Compound & Space group & System & Theory & Remark & Result & experimental value \\
\hline
reactant complex of the gas-phase protolysis NbH3Cp2 + HCl → NbH2Cp2Cl + H2 & - & spin multiplicity 1 & ωB97X-D3(BJ) & - & interatomic distance R(Nb-H) for the bond cleaved during the reaction 1.75 angstrom; Mayer bond order for the niobium–hydrogen bond that undergoes cleavage in the reaction 0.80; interatomic distance R(H-Cl) for the bond cleaved during the reaction 1.32 angstrom; Mayer bond order for the hydrogen–chlorine bond that undergoes cleavage in the reaction 0.86; r(Nb–Cl) for the bond made in the reaction 4.01 angstrom; Mayer bond order (MBO) of the Nb–Cl bond created during the reaction 0.06 & - \\
zincblende zinc sulphide & F-43m & gold dopant on a zinc site, N↑ − N↓ equivalent to 1 μB at q = 0 and 0 μB at q = -1 & r2SCAN & this method missed its lab check & transition level ε(0/-) measured from the VBM 0.70 eV; transition level ε(0/-) measured down from the CBM 2.01 eV & ZnS (phase not stated): defect level above the valence band = 1200 meV (for Au, acceptor), defect level above the valence band = 1.22 eV (for Au, singly charged activator (acceptor), optical) \\
AlH(CH$_3$)$_2$* → AlH(CH$_3$)* + CH$_3$* on Al-terminated RuAl(100) with 1.9 PF$_3$ nm⁻² preadsorbed & - & A = 1.07 nm² & rev-vdW-DF2 & this method missed its lab check on clean surfaces' barriers & reverse activation barrier from the separately adsorbed products 0.34 eV; E$_a$,app (from the gas-phase reactant) -1.35 eV; TS energy shift, covered minus clean surface, gas-referenced -0.03 eV & - \\
4H-silicon carbide & - & nitrogen interstitial next to a titanium dopant on a silicon site, 4H polytype, charge +2, spin 1/2, on the quasi-cubic site of Si, about Cs symmetry, nucleus: C with 4 Si at 1.84 to 1.89 Å, 3.76 Å from the atom with the most spin, mean of 2 alike & DD-PBE0 on HSE06 geometries & - & carbon-13 contact hyperfine coupling 9.35 MHz; ¹³C anisotropic hyperfine parameter b (A∥ = a + 2b) 2.41 MHz; site spin magnetisation (Voronoi-cell integration) 0.021 electrons & - \\
CH$_3$CH$_2$OH* → CH$_2$CH$_2$OH* + H* over Mo(110) carrying 1.1 PhMe/nm² & - & A = 1.75 nm² & harmonic transition-state theory on rev-vdW-DF2 & this method missed its lab check on clean surfaces' barriers; any barrier to entering the layer is left out & log₁₀ of the reaction probability per gas-surface collision at 300 °C, without blocking by the layer -2.7 & - \\
clean Ag(111) & - & ordered monolayer of the phosphonic acid C6H6F9O3P (R-PO(OH)2 → RPO3H* + ½ H2, R = 1H,1H,2H,2H-perfluorohexyl), 3.47 molecules/nm², 1 per cell & optB88-vdW on rev-vdW-DF2 geometries & not checked against measurements; noisy by about 0.05 eV & work function Φ of the uncoated substrate 4.82 eV & - \\
a-InGaZnO (In:Ga:Zn = 2:1:3) & - & O atom (bonded to 1 Ga and 2 Zn; 2.59 Å from the defect) at interstitial H (charge -1; as a hydroxyl; nearest metals In at 2.5 Å, In at 2.5 Å, Zn at 2.9 Å, In at 2.9 Å and Zn at 3.0 Å) & HSE06 on r²SCAN geometries & such values missed their lab check; a learned potential made the glass; metals trap two of the electrons, and in HSE06 such forms are almost never as stable as charge +1; includes a lasting rearrangement of the glass & oxygen-17 quadrupolar coupling C_Q 4.28 MHz & - \\
β-Si$_3$N$_4$(0001) (6.0 NH$_2$/nm², 6.0 NH/nm²) & - & Hf atom (in a molecule with no bond to the surface; bonded to 4 N) of intact adsorbed Hf(NEtMe)4, adsorbed at a surface density of 0.67 × 10¹⁴ per cm² & r²SCAN on r²SCAN+rVV10 geometries & - & ground-state Bader charge of Hf 2.32 e; Hf Bader charge (core-hole state, incl. hole charge) 2.30 e; screening electrons gained by the adsorbate with the core hole (Bader count, which overstates charge transfer) 0.07 & - \\
clean Cu(111) & - & B atom (in BCl2; bonded to 2 Cl, and to 3 Cu of the surface) of the adsorbed product of the step BCl3 → BCl2* + Cl*, adsorbed at a surface density of 1.14 × 10¹⁴ per cm² & r²SCAN+rVV10 & the product may have lower forms & distance from B to its nearest bonded Cl neighbour 1.80 angstrom; maximum B–Cl bond length 1.82 angstrom; minimum adsorbate–substrate bond length d(B–Cu) 2.12 angstrom; B-Cu bond length to surface (max) 2.29 angstrom; perpendicular height above the outermost heavy atom of the adsorbate-free substrate 1.7 angstrom & - \\
the reaction NH3* → NH2* + H* on Ru(0001) precovered with 3.9 C2H5 per nm² & - & 1.02 nm² cell & RPBE//rev-vdW-DF2 & not checked against measurements & reaction energy with each species adsorbed separately -0.32 eV & - \\
tetragonal zirconium silicate & I4$_1$/amd & lithium dopant on a silicon site & r2SCAN & - & unpaired electron count at charge +2 1; unpaired electron count at charge +1 0.0; unpaired electron count at charge 0 1; unpaired electron count at charge -2 1; unpaired electron count at charge -3 0.0 & - \\
monoclinic gallium(III) oxide & - & selenium dopant on an oxygen site, charge +1, spin 1/2, on the O site with 3 Ga at a mean 1.91 Å, about C1 symmetry, nucleus: Ga with 3 O at 1.81 to 1.83 Å and 1 Se at 2.32 Å, 2.32 Å from the atom with the most spin & DD-PBE0 on HSE06 geometries & this charge is never the stable one & nuclear quadrupole coupling constant (NQCC) of gallium-69 37.7 MHz; site spin magnetisation (Voronoi-cell integration) 0.001 electrons & - \\
amorphous In-Zn oxide (In:Zn = 2:1) & - & O atom (neighbours In at 2.04 Å (which has 5 O), In at 2.10 Å (5 O), In at 2.10 Å (5 O); 3.03 Å from the defect) at an O vacancy (charge +2; the missing O was bonded to 4 In and 1 Zn; nearest metals Zn at 2.3 Å, In at 2.4 Å, In at 2.4 Å, In at 2.5 Å and In at 2.8 Å) & r²SCAN with half a core hole & such values missed their lab check; a learned potential made the glass; includes a lasting rearrangement of the glass & O K-edge XAS onset shift vs. the same atom in the defect-free structure -0.57 eV; O K-edge XANES centroid shift (same atom, with defect minus without) 0.01 eV & - \\
amorphous In-Zn mixed oxide with a molar In-to-Zn ratio of 1:2 & - & Zn atom (bonded to 4 O; 3.06 Å from the defect) at an O vacancy (charge 0; the missing O was bonded to 2 In and 2 Zn; nearest metals In at 1.8 Å, Zn at 1.8 Å, Zn at 2.5 Å, In at 2.7 Å and Zn at 3.1 Å) & r2SCAN & not checked against measurements; a learned potential made the glass; with the core hole its sign may differ & initial-state ΔBE(Zn 1s) vs. the Zn mean in the defect-free film 0.12 eV; defect-induced initial-state shift in the Zn 1s binding energy of the same atom 0.12 eV & - \\
hydroxylated monoclinic HfO$_2$(001) surface (7.6 bridging OH/nm²) & - & surface Hf atom (bonded to 6 O, and to F of the adsorbate; 0.9 Å below the adsorbate-free surface's top heavy atom; one of 2 alike) beside reacted F2 (split into 2 × F (on Hf)), adsorbed at a surface density of 0.95 × 10¹⁴ per cm² & r²SCAN+rVV10 & other products may be lower & distance from Hf to its nearest bonded O neighbour 2.00 angstrom; maximum Hf–O bond length 2.39 angstrom; Hf–F(ads) bond length 1.96 angstrom & - \\
α-cristobalite SiO2(101) with 2.4 OSiMe3 and 2.4 OH per nm² & - & C atom (in a molecule with no bond to the surface; bonded to 2 O and C) of intact adsorbed tBuCOOH, coverage 0.61 per nm² & r²SCAN+rVV10 & one of several forms of this termination; at best metastable, as a reacted form is lower & distance from C to its nearest bonded O neighbour 1.22 angstrom; maximum C–O bond length 1.34 angstrom; carbon–carbon bond length 1.52 angstrom; perpendicular height above the outermost heavy atom of the adsorbate-free substrate -0.3 angstrom & - \\